Simulation summary

1. trigonal Cs₃(TeO₃)I in P3: HSE06 hybrid DFT computed band gap Eg 4.87 eV
2. ScHf(CN2)2N in P-1: r2SCAN+rVV10 computed minimum direct energy gap 2.95 eV
3. Co3RhSi2 in P21/m: r2SCAN meta-GGA E_form -0.40 eV per atom
4. monoclinic ferric oxide (Fe₂O₃) in C2/m: HSE06 hybrid DFT calculated density 4.89 g/cm³, energy relative to competing phases 31 meV per atom [measured: Fe2O3 (α, R-3c): density 5.24 g/cm³ (mineral)]
5. orthorhombic VRuAs in Pnma: r2SCAN meta-GGA magnetization M 0.00 μ_B/atom
6. orthorhombic Zn₃Mn₅O₈ in Pmc2₁: r2SCAN+U magnetization M 0.00 μ_B/atom
7. monoclinic CuNi₂PtO₅ in P2/m: r2SCAN+U magnetization M 0.00 μ_B/atom
8. triclinic ThTi₆N₂ in P1: r2SCAN meta-GGA (remark: the magnetic order is undecided) maximum local moment m_max 0.14 Bohr magnetons, net magnetization 0.00 T, modulus of the electron spin polarization P(EF) 0.00 %, lowest energy among non-FM spin configurations, referenced to FM 0.0 meV per magnetic atom
9. double perovskite Ba₂CaIrO₆: r2SCAN meta-GGA E(trial's own order) − E(lowest order found, collinear or not) 0.0 meV per magnetic atom, energy gain of noncollinear order at fixed geometry 0.0 meV per magnetic atom, noncollinear (NCL) energy gain ΔE vs. the lowest collinear (CL) state 0.0 meV per magnetic atom, E(lowest coplanar or collinear) − E(noncoplanar) 0.0 meV per magnetic atom, stabilisation of the most favourable collinear or non-collinear magnetic structure with respect to FM 60 meV per magnetic atom, net magnetization after relaxing the spin orientations 0.00 T
10. tetragonal Y₂TiN₂ in P4/nmm: r2SCAN meta-GGA magnetization M 0.00 μ_B/atom
11. monoclinic CaMgCoSnS₄ in P2₁/m: r2SCAN meta-GGA volume 21.8 Å^3/atom
12. CsPdF4 in C2/c, (100) surface: r2SCAN meta-GGA VBM depth below vacuum 4.49 eV
13. trigonal NiTi₂Te₅ in P3̄m1: r2SCAN+rVV10 (remark: the magnetic order is undecided) maximum local moment m_max 0.30 Bohr magnetons, net magnetization 0.00 T, modulus of the electron spin polarization P(EF) 0.00 %, lowest energy among non-FM spin configurations, referenced to FM -1 meV per magnetic atom
14. trigonal NiMnO₂ in P3m1: r2SCAN meta-GGA magnetization M 0.00 μ_B/atom
15. monoclinic Sr₂Cu₈Fe₆O₁₅ in C2: r2SCAN+U E_form -1.42 eV per atom
16. tetragonal V₂Fe₄BeSi in P4/mmm: r2SCAN meta-GGA computed band gap Eg 0.00 eV
17. MgAg4Bi2 in P-1: r2SCAN+rVV10 volume 21.9 Å^3/atom
18. Ag14Sn6Te19 in Pm-3: a learned potential, on a structure that the potential relaxed and DFT didn't volume after relaxation with a machine-learning interatomic potential instead of DFT 42.93 Å^3/atom, formation energy from a machine-learning potential on its own relaxed structure without DFT relaxation 0.095 eV per atom, machine-learned force field energy above the hull of competing phases (MLFF-optimised geometry, not optimised by DFT) 250 meV per atom
19. HoCoFeCl7 in C2/m: r2SCAN+U+rVV10 E_form -1.71 eV per atom
20. hexagonal Sc₄Te₅ in P6₃/mmc, no spin: r2SCAN+rVV10 computed band gap Eg 0.00 eV
21. ScTi3Fe4Sn4 in Pm: r2SCAN meta-GGA volume 17.3 Å^3/atom
22. ZnCo2S4 in Fd-3m: r2SCAN meta-GGA calculated density 4.70 g/cm³, cohesive energy Ec 3.89 eV per atom
23. monoclinic ErRuO₄ in P2₁/c, bands: r2scan: constrained RPA (on r2SCAN's bands without spin) Hubbard parameter U of the frontier d bands in the constrained random-phase approximation 2.2 eV, constrained-RPA Hund's rule coupling in the frontier d manifold 0.24 eV, U/W (cRPA, frontier d bands) 1.11, ratio of the intersite electron-transfer energy cost to the hopping-induced orbital broadening 1.33
24. orthorhombic Na₂MgMoO₄ in Pmn2₁: r2SCAN+U magnetization M 0.00 μ_B/atom